transition-state theory on rev-vdW-DF2//r²SCAN+rVV10 (no better than guessing on published processes) gives the initial uptake of tetrakis(dimethylamido)hafnium after the inhibitor (dimethylamino)trimethylsilane (100 Pa; a layer with a one-molecule gap in each cell wherever it stays, which leaves SiOCH with none) on bare W(110) versus methylated amorphous SiO2 (a model of SiOCH), with 2.8 Si-CH3 and 1.4 OH per nm² (precursor at 10 Pa) (remark: this method missed its lab check on sticking probabilities; first steps on ideal surfaces, not a film's selectivity; one patch of a glass that a learned potential made; the slab may have a lower form; this approach missed its lab check on selectivity; uptake on SiOCH may be too high; uptake on W(110) may be too high) a log10 of the uptake rate ratio of W(110) to SiOCH at 150 °C of 0.0, a log10 of the uptake rate ratio of W(110) to SiOCH at 250 °C of 0.0 and a log10 of the uptake rate ratio of W(110) to SiOCH at 350 °C of 0.0.